DFT results

TiMn₂Ga₃(100) slab [Cmmm, No. 65], film thickness 3.8 Å | PBEsol (remark: doubtful) | density of states within about 0.2 eV of the Fermi level: 0.667 states/eV per atom | spin polarisation near the Fermi level: 24.13 % | largest spin moment on one atom: 2.555 μB
Hf₅Bi₄(001) slab [I4/m, No. 87], film thickness 7.6 Å | r2SCAN+D3(BJ) | density of states within about 0.2 eV of the Fermi level: 0.754 states/eV per atom
Hf₃TiPd₂ [P4mm, No. 99] | HSE06 | density of states within about 0.2 eV of the Fermi level: 0.499 states/eV per atom
BaPtZn [P63/mmc], (11-20) surface, 6.6 Å film | r2SCAN+SOC | density of states within about 0.2 eV of the Fermi level: 0.433 states/eV per atom
Sr₃Ir₂Ga₄ [C2/m, No. 12] | r²SCAN | density of states within about 0.2 eV of the Fermi level: 0.578 states/eV per atom | shear modulus (Hill average): 18.75 GPa | Young's modulus (Hill average): 50.32 GPa | Poisson's ratio (Hill average): 0.342 | longitudinal speed of sound in a polycrystal: 3.292 km/s | transverse speed of sound in a polycrystal: 1.613 km/s
Pt₂AgTe₃(0001) slab [P3̄m1, No. 164], film thickness 10.3 Å | r²SCAN | density of states within about 0.2 eV of the Fermi level: 0.139 states/eV per atom
SmNi₂B₂C(100) slab [I4/mmm, No. 139], film thickness 7.2 Å | PBEsol | density of states within about 0.2 eV of the Fermi level: 1.750 states/eV per atom | spin polarisation near the Fermi level: 80.06 % | largest spin moment on one atom: 5.456 μB
Ir2ZnGa [P4/mmm], (110) surface, 8.5 Å film | HISS | density of states within about 0.2 eV of the Fermi level: 0.298 states/eV per atom
Ti₆WIr₅(010) slab [Cmmm, No. 65], film thickness 12.9 Å | PBEsol | density of states within about 0.2 eV of the Fermi level: 0.651 states/eV per atom
Ge₂Si₂C [Imm2, No. 44] | r²SCAN | density of states within about 0.2 eV of the Fermi level: 0.069 states/eV per atom
NbCr₂Se₆ [C2/m, No. 12] | HSE06 | density of states within about 0.2 eV of the Fermi level: 0.228 states/eV per atom | spin polarisation near the Fermi level: 22.30 % | largest spin moment on one atom: 3.034 μB
Ru₃Ni(112̄0) slab [P6̄m2, No. 187], film thickness 5.3 Å | r²SCAN (remark: doubtful) | density of states within about 0.2 eV of the Fermi level: 1.060 states/eV per atom | spin polarisation near the Fermi level: -21.10 % | largest spin moment on one atom: 1.252 μB
TaCo₃ [I4/mmm, No. 139] | PBEsol | density of states within about 0.2 eV of the Fermi level: 1.232 states/eV per atom
MgRh₂Zn₂ [P4/mbm, No. 127] | PBEsol | density of states within about 0.2 eV of the Fermi level: 0.347 states/eV per atom | shear modulus (Hill average): 56.05 GPa | Young's modulus (Hill average): 149.3 GPa | elastic constant C11: 193.9 GPa | elastic constant C12: 117.5 GPa | elastic constant C13: 120.5 GPa
LaPd₄Sn₂(001) slab [P4₂/mnm, No. 136], film thickness 8.5 Å | rev-vdW-DF2 | density of states within about 0.2 eV of the Fermi level: 0.709 states/eV per atom
Pd₂Au₂Al(101) slab [I4/mmm, No. 139], film thickness 8.6 Å | LDA | density of states within about 0.2 eV of the Fermi level: 0.346 states/eV per atom
MgIr₂Zn₆, (112̄0)-cut slab, ~7 Å thick ({10-10} of the parent hexagonal lattice) | LDA (remark: doubtful) | density of states within about 0.2 eV of the Fermi level: 0.348 states/eV per atom
Ru2PtGa3 [Cmmm], (100) surface, 8.4 Å film | EV93 | density of states within about 0.2 eV of the Fermi level: 0.592 states/eV per atom
Y8Al [I4/mmm], (101) surface, 8.7 Å film | SCAN+rVV10 | density of states within about 0.2 eV of the Fermi level: 1.586 states/eV per atom
Mg3Sc3Pd2Au [P-62m] | HSE06 | density of states within about 0.2 eV of the Fermi level: 0.679 states/eV per atom
TiHf₂NbC₄(112̄0) slab [R3m, No. 160], film thickness 8.0 Å | r2SCAN+SOC | density of states within about 0.2 eV of the Fermi level: 0.287 states/eV per atom
CaLaCuGa, (110)-cut slab, thickness: approx. 10 Å | vdW-DF | density of states within about 0.2 eV of the Fermi level: 0.608 states/eV per atom
BaMoFeP2 [I-4m2], (100) surface, 5.8 Å film | PBEsol | density of states within about 0.2 eV of the Fermi level: 0.841 states/eV per atom | spin polarisation near the Fermi level: -25.98 % | largest spin moment on one atom: 2.153 μB
Pb₈Te, (001)-cut slab, ≈10 Å thick, Pb → Sr substitution at the outermost Pb sites | PBEsol (remark: doubtful) | density of states within about 0.2 eV of the Fermi level: 0.744 states/eV per atom